crystal; case; method; remark; result
InGaZnO4 (amorphous, surface OH: 6.9 nm⁻²); "band of the C-C stretch of CH3 bonded to C (mixed with the O-C stretch of CH2 bonded to C and O; the higher in wavenumber of 2 such; one mode per cell) at the reacting site after the step O-H* + Si(OEt)4 → O-Si(OEt)3* + EtOH, 1.2 nm² cell"; GGA-PBEsol; "not checked against measurements; one small patch, and a learned potential made the glass; the product may have lower forms; rough, from few k-points"; sum of the two in-plane components of the infrared intensity per cell 310 km/mol
hydroxylated α-Al2O3(0001) (15.3 bridging OH/nm²); "band of the twist of CH2 bonded to C and Si (mixed with the rock of CH3 bonded to C; one mode per cell) at the reacting site after the step O-H* + Si(nPr)Cl3 → O-Si(nPr)Cl2* + HCl, 1.4 nm² cell"; GGA-PBEsol; "not checked against measurements; the product may have lower forms; rough, from few k-points"; sum of the two in-plane components of the infrared intensity per cell 5.6 km/mol
(101) surface of α-cristobalite SiO2 with 4.9 Q³ silanols/nm²; "band of the bend of OH bonded to Si (mixed with the Si-O stretch of OH bonded to Si; motion of the slab's own bonds; the 3rd highest in wavenumber of 3 such; 2 modes per cell) at the reacting site before the step Hf-O-H* + HfCl4 → Hf-O-HfCl3* + HCl (earlier: HfCl4 binds at O-H and loses Cl as HCl, then H2O replaces the grafted group's Cl with OH, releasing HCl (three times)), 1.6 nm² cell"; rev-vdW-DF2; not checked against measurements; IR intensity per cell from the dynamic dipole normal to the surface 0.4 km/mol
Ru(0001) surface with a (2×2) overlayer of O in hcp hollows at 0.25 ML coverage; "band of the torsion of CH3 bonded to C (mixed with the motion of the slab's own bonds; one mode per cell) at the reacting site after the step ZnEt2 → ZnEt* + Et*, 1.0 nm² cell"; r2SCAN+rVV10; "not checked against measurements; the product may have lower forms"; IR intensity per cell from the dynamic dipole normal to the surface 0.7 km/mol
adsorbate-free Mo(110); "band of the rock of CH3 bonded to C (mixed with the C-C stretch of CH3 bonded to C; the 3rd highest in wavenumber of 3 such; 2 modes per cell) at the reacting site after the step AlMe2(OiPr) → AlMe(OiPr)* + Me*, 1.1 nm² cell"; rev-vdW-DF2; "not checked against measurements; the product may have lower forms"; IR intensity per cell from the dynamic dipole normal to the surface 5.5 km/mol
clean Ge(100)-p(2×2) with buckled dimers; band of the antisymmetric C-H stretch of CH3 bonded to N (2 modes per cell) at the reacting site after the step SiMe3(NMe2) → SiMe3* + NMe2*, 1.3 nm² cell; rev-vdW-DF2; "not checked against measurements; the product may have lower forms"; IR intensity per cell from the dynamic dipole normal to the surface 7.0 km/mol
Si0.5Ge0.5(100)-(2×1):H (one H bonded to each dimer atom); band of the symmetric C-H stretch of CH3 bonded to Si (3 modes per cell) at the reacting site after the step Si-H* + SiMe3(NMe2) → Si-SiMe3* + HNMe2, 1.2 nm² cell; r2SCAN+rVV10; "not checked against measurements; one random arrangement of the alloy; the product may have lower forms"; IR intensity per cell from the dynamic dipole normal to the surface 6.4 km/mol
(0001) surface of β-Si3N4 bearing 6.0 NH2 and 6.0 NH per square nanometer; "band of the bend of CH bonded to two C and Ru (the 4th highest in wavenumber of 4 such; 5 modes per cell) at the reacting site after the step N-H* + RuCp2 → N-Ru(C5H5)* + CpH, 1.5 nm² cell"; HSE06-D3(BJ); "not checked against measurements; the product may have lower forms"; IR intensity per cell from the dynamic dipole normal to the surface 46 km/mol
adsorbate-free Rh(111); "band of the umbrella of CH3 bonded to C (mixed with the antisymmetric deformation of CH3 bonded to C; one mode per cell) at the reacting site before the step Et* + H* → C2H6 (earlier: C2H6 dissociates at a bond to H), 1.0 nm² cell"; GGA-PBEsol; not checked against measurements; IR intensity per cell from the dynamic dipole normal to the surface 3.8 km/mol
adsorbate-free Ir(111); "band of the skeletal bend at N bonded to two C, Hf and Ir (mixed with the skeletal bend at Hf bonded to three Ir and three N; the lower in wavenumber of 2 such; 2 modes per cell) at the reacting site after the step Hf(NMe2)4 → Hf(NMe2)3* + NMe2*, 1.0 nm² cell"; rev-vdW-DF2; "not checked against measurements; the product may have lower forms"; IR intensity per cell from the dynamic dipole normal to the surface 2.3 km/mol
hydroxylated cubic bixbyite Y2O3(111) at a bridging OH coverage of 3.1 per nm²; "band of the bend of OH bonded to three Y (the lower in wavenumber of 2 such; 2 modes per cell) at the reacting site before the step O-H* + MoO2Cl2 → O-MoO2Cl* + HCl, 1.9 nm² cell"; GGA-PBEsol; "not checked against measurements; rough, from few k-points"; sum of the two in-plane components of the infrared intensity per cell 280 km/mol
OH/H-terminated Si(100)-(2×1) (one of each per dimer, all OH on the same side of the dimer row); "band of the rock of CH3 bonded to N (mixed with the rock of CH3 bonded to C; the lower in wavenumber of 2 such; 4 modes per cell) at the reacting site after the step O-H* + Hf(NEtMe)4 → O-Hf(NEtMe)3* + HNEtMe, 1.2 nm² cell"; r2SCAN+rVV10; "not checked against measurements; the product may have lower forms"; IR intensity per cell from the dynamic dipole normal to the surface 2.6 km/mol